Calculated properties

r2SCAN predicts that a Zn atom (bonded to 4 O; 3.22 Å from the defect) at interstitial H (charge -1; as H on metal; nearest metals Zn at 1.6 Å, Ga at 1.7 Å, Zn at 3.0 Å, Zn at 3.2 Å and Ga at 3.3 Å) in amorphous InGaZnO4 (remark: not checked against measurements; a learned potential made the glass; usually not the lowest form at this charge; without the cell's charged background, about 0.2 eV higher per unit of positive charge; with the core hole its sign may differ) has an initial-state Zn 1s core-level shift (CLS) from the mean Zn binding energy in the defect-free film of -0.25 eV and a ΔEB(Zn 1s, initial state) with respect to the same site in the defect-free cell of 0.00 eV. r²SCAN+rVV10 predicts that an inhibitor layer of butyltrihydroxysilane (bound by Si(nBu)(OH)3 → SiC4H11O3* + ½ H2) on clean copper (111) surface (1.48 nm² slab cell, inhibitor loading 0.7 molecules/nm²) has a work function Φ of 4.38 eV. r2SCAN predicts that an O atom (bonded to 1 In, 1 Ga and 1 Zn; 3.32 Å from the defect) at interstitial H (charge -1; as a hydroxyl; nearest metals Ga at 2.5 Å, Ga at 2.6 Å, Zn at 2.7 Å, Zn at 2.7 Å and Zn at 3.0 Å) in amorphous In-Ga-Zn oxide (In:Ga:Zn = 2:1:2) (remark: not checked against measurements; a learned potential made the glass; it may ionize in a larger cell; metals trap two of the electrons, and in HSE06 such forms are almost never as stable as charge +1; includes a lasting rearrangement of the glass; without the cell's charged background, about 0.2 eV higher per unit of positive charge; with the core hole its sign may differ) has an initial-state O 1s core-level shift (CLS) from the mean O binding energy in the defect-free film of 0.43 eV and a ΔEB(O 1s, initial state) with respect to the same site in the defect-free cell of 0.04 eV. PBEsol gives perovskite CaTiO3 ((110) film at +2% biaxial strain, space group Pna21) (remark: not checked against measurements) a lowest Γ-point optical phonon frequency (20-atom cell, no LO-TO splitting) of 95 cm^-1 and an ω_max(Γ) (optical modes, 20-atom cell, no LO-TO splitting) of 783 cm^-1. PBEsol gives a 5-atom Mo cluster on Rh(111) (lowest heaped or upright form) a closest Mo···Mo contact within the cluster of 2.30 Å, a shortest bond length to surface Rh of 2.44 Å, a Q_Bader of the cluster of 1.79 e, a ms of the cluster (Hirshfeld, net) of 0.0 Bohr magnetons and an energy to detach the cluster from the support with its shape held frozen (positive if bound) of 14.88 eV. RPBE ΔSCF on r²SCAN+rVV10 geometries gives a Hf atom (bonded to 4 N, and to O of the surface) of intact adsorbed Hf(NMe2)4 on Ru(0001), with a quarter layer of O in hcp hollows (2×2) (coverage 0.99 per nm²) (remark: not checked against measurements; less sure for a transition metal in a compound) a core-level Hf 4f7/2 binding-energy shift (relative to Hf bonded to 4 N in gaseous Hf(NMe2)4, after adding the adsorbate-free surface's work function) of 0.21 eV. PBEsol predicts that GaN with 41.7% cation-site Sc doping in the layered-hexagonal (h-BN-type) phase, layers held planar (epitaxially strained to the (0001) plane of the wurtzite phase at -1% biaxial strain, single Ga28Sc20N48 SQS) (remark: not checked against measurements) has a unit-cell parameter a of 3.298 Å and a unit-cell parameter c of 4.838 Å. RPBE at r²SCAN's lattice gives the complex formed by Ca at the Hf position and N at the O position in monoclinic hafnia (charge +1, at a 3-fold site of O, C1 symmetry, local vibrational mode: the only one, mainly a stretch of O-N) (remark: its lab check passed, but had no case like this) a harm. freq. of 1329 cm^-1. ωB97M-V/SMD//B3LYP-D4 predicts that silicon–nitrogen bond rupture in a cluster model of polysilazane or hydrogen-rich nitride, SiH3-NHSiH3, through acid hydrolysis with the H3O⁺ ion in aqueous media (associative pathway, 3 additional explicit waters, etchant concentration 1 mol/L) (remark: this method missed its lab check; the change with temperature is unreliable; rough, as its top isn't a saddle; ωB97M-V's Si-N barriers are far below those from measured etch rates) has a ΔG‡ at 80 °C (maximum rise in G from the reactants or any prior minimum) of 47.1 kJ mol⁻¹, a lg(k/s⁻¹) per bond from Eyring theory at 80 °C and c(etchant) = 1 mol/L of 5.9, a ΔG‡ at 160 °C (maximum rise in G from the reactants or any prior minimum) of 58.8 kJ mol⁻¹ and a lg(k/s⁻¹) per bond from Eyring theory at 160 °C and c(etchant) = 1 mol/L of 5.9. r²SCAN+rVV10 gives a free-standing (0001) film of 8 cation layers cut from layered hexagonal (P63/mmc) ZnO (clean slab, indexed to a 3.4 × 3.4 × 4.4 Å bulk cell) (remark: not checked against measurements) an interlayer spacing between cation layers 1 and 2 (numbered from the surface, averaged over both faces) of 2.174 Å, an interlayer spacing between cation layers 2 and 3 (numbered from the surface, averaged over both faces) of 2.236 Å, an interlayer spacing between cation layers 3 and 4 (numbered from the surface, averaged over both faces) of 2.223 Å and an interlayer spacing between cation layers 4 and 5 (numbered from the surface, averaged over both faces) of 2.227 Å. r²SCAN+rVV10//rev-vdW-DF2 predicts that the dissociation of adsorbed Al(CH3)Cl into adsorbed Al(CH3) and Cl on Mo(111) (remark: the same calculation in rev-vdW-DF2 missed its lab check) has an Ea from the adsorbed reactant of 0.24 eV. r2SCAN predicts that Ta (Im-3m) (in compression along [100], other stresses relaxed) has a Ta–Ta bond length (most elongated bond, 0% compressive strain) of 3.303 Å, a Ta–Ta bond length (most elongated bond, 0.8% compressive strain) of 3.313 Å, a Ta–Ta bond length (most elongated bond, 2% compressive strain) of 3.329 Å, a Ta–Ta bond length (most elongated bond, 4% compressive strain) of 3.357 Å, a Ta–Ta bond length (most elongated bond, 5% compressive strain) of 3.372 Å and a Ta–Ta bond length (most elongated bond, 5.5% compressive strain) of 3.382 Å. RPBE on r²SCAN geometries gives P on Ti's site in amorphous Ti42C17N41 (mean over sites) (remark: not checked against measurements; a learned potential made the glass) a substitution energy with bulk P and bulk Ti as reference states of 3.56 eV. PBE0-D3(BJ)//ωB97X-D3(BJ) gives gaseous SO2I2 (name: diiododioxosulfur) (remark: not checked against measurements) a VIE of 9.80 eV, an adiabatic ionization energy (cation is a weakly bound complex of fragments) of 8.17 eV, a vertical electron affinity (VEA) of 2.30 eV, an adiabatic electron affinity of 3.48 eV and a vertical detachment energy of the anion of 4.01 eV. PBEsol on r²SCAN geometries gives a knocked-on silicon atom in cubic ordered Si0.5Ge0.5 (F-43m, No. 216) (4-fold coordinated by Ge, 144 atoms in the cell, 0 K, knock-on direction ≈3° from [100] and 53° from an outward bond vector, Ge atom 4.2 Å ahead and 1.8 Å off that line, one run with recoil energy 18.8 eV) (remark: not checked against measurements) a stored energy E_stored of the displacement damage after structural relaxation of 6.41 eV. PBE0-D3(BJ)//ωB97X-D3(BJ) gives the gas-phase dissociative electron attachment e⁻ + WF5(OiPr) → WF4(OiPr) + F⁻ (remark: not checked against measurements) a thermochemical reaction threshold ΔE(0 K) of 1.70 eV.